formula; space group; system; method; remark; enthalpy of formation [eV/atom]
CdFeCr4S8; F-43m; -; PBEsol; not the ground state; -0.61
tau-Ni21B6Sn2; -; -; PBE; -; -0.28
Zr3TiO8; Amm2; -; PBE; -; -3.24
CdHgZnS3; P3m1; -; MACE-MPA-0 (machine-learned potential); -; -0.50
Mg2Mn9ZnO16; C2; -; PBE+U; -; -2.18
Sr2Zn3As2O2; I4/mmm; -; PBEsol; -; -1.34
VWMoS6; -; sheet; PET-OMat-S (machine-learned potential); -; -0.88
Al4Te3; R-3m; -; PBE+D3(BJ); -; -0.10
Hf3Zr2C5; C2/m; -; PET-OMat-S (machine-learned potential); -; -0.97
RuFe2Co; P4/mmm; -; PBEsol; -; 0.12
AuZnAl; F-43m; -; rSCAN; -; -0.30
ScNbO4; P-4m2; -; rSCAN; doubtful: it includes the strain energy of another functional's geometry; -3.26